Calculated properties

Calculations on interstitial C in beta-Ga2O3 [C2/m] (net spin 1 μB at charge +3 and 0 μB at charge +2, in a metastable form at charge +3) with r2SCAN (remark: one charge is never the lowest (negative U); this method missed its lab check) yield a (3+/2+) thermodynamic transition level above the valence band edge of 0.15 eV and a (3+/2+) thermodynamic transition level below the conduction band edge of 2.87 eV.

With HSE06 on r2SCAN geometries, we obtain for an O atom (bonded to 1 In, 1 Ga and 1 Zn; 3.08 Å from the defect) at an O vacancy holding two H (charge 0; as two H on metals; the missing O was bonded to 2 In and 1 Zn; nearest metals In at 2.0 Å, In at 2.1 Å, Zn at 2.2 Å, Ga at 2.9 Å and Zn at 3.3 Å) in InGaZnO4 (amorphous, quench rate = 3 K/ps) (remark: such values missed their lab check; a learned potential made the glass) a ¹⁷O C_Q of -3.36 MHz.